Computed values

| compound | space group | system | theory | remark | Ag 3d core-level binding energy shift relative to substitutional Ag on the Zn site in charge state -1 [eV] | initial-state component of the Ag 3d XPS chemical shift, referenced to silver substituting for zinc in the -1 charge state [eV] | core-hole screening contribution to the Ag 3d binding-energy shift with respect to substitutional Ag_Zn with charge -1 [eV] |
|---|---|---|---|---|---|---|---|
| wurtzite zinc oxide | No. 186 | complex formed by a silver substitutional on zinc and a sulfur substitutional on oxygen, charge +3, atom: Ag with 3 O at 2.27 to 2.73 Å, 1 S at 2.32 Å and 4 Zn at 2.54 to 2.81 Å, part of the defect | r2SCAN ΔSCF | such values missed their lab check, which had only other elements | 3.65 | 4.31 | -0.66 |